Computed values

LaLuGeN2O2 in P3m1 was studied in MACE-MPA-0 (machine-learned potential), where its softest optical mode frequency at q = 0 (negative if unstable) equals 82.80 cm^-1.

rhombohedral BaSrSbCl in R3m was studied in SevenNet-0 (machine-learned potential), where its softest optical mode frequency at q = 0 (negative if unstable) equals 49.49 cm^-1.

monoclinic titanium tungsten vanadium carbide TiWV2C4 in C2/m was studied in PET-OMat-S (machine-learned potential), where its softest optical mode frequency at q = 0 (negative if unstable) equals 92.95 cm^-1.

orthorhombic La-Rh-Ag compound La4RhAg3 in Pmm2 was studied in HSE06 hybrid DFT, where its softest optical mode frequency at q = 0 (negative if unstable) equals 23.91 cm^-1.

monoclinic Ta-Nb compound TaNb10 in C2/m was studied in PET-OMat-S (machine-learned potential), where its softest optical mode frequency at q = 0 (negative if unstable) equals 69.68 cm^-1.

Within rVV10, C10F8 in P21/c (at 1.5 GPa) is found to have a softest optical mode frequency at q = 0 (negative if unstable) of 40.68 cm^-1.

Within MACE-MPA-0+D3(BJ) (machine-learned potential), trigonal copper strontium selenide Cu2SrSe2 in P-3m1 is found to have a softest optical mode frequency at q = 0 (negative if unstable) of 49.26 cm^-1.

Within MACE-MPA-0 (machine-learned potential), monoclinic lutetium scandium aluminum oxide Lu2ScAlO6 in C2/m is found to have a softest optical mode frequency at q = 0 (negative if unstable) of -78.20 cm^-1.

Within PET-OMAD-S (machine-learned potential), orthorhombic lead tin magnesium telluride PbSn2MgTe4 in Pmm2 is found to have a softest optical mode frequency at q = 0 (negative if unstable) of 29.98 cm^-1.

Within PET-OMat-S (machine-learned potential), cubic Pt-In compound Pt7In in Fm-3m is found to have a softest optical mode frequency at q = 0 (negative if unstable) of 64.60 cm^-1.

Within MACE-MPA-0 (machine-learned potential), monoclinic strontium scandium niobium oxide Sr2ScNbO6 in C2/m is found to have a softest optical mode frequency at q = 0 (negative if unstable) of 62.95 cm^-1.

Pt3Cu7 in Amm2 was studied in MACE-MPA-0 (machine-learned potential), where its softest optical mode frequency at q = 0 (negative if unstable) equals 72.00 cm^-1.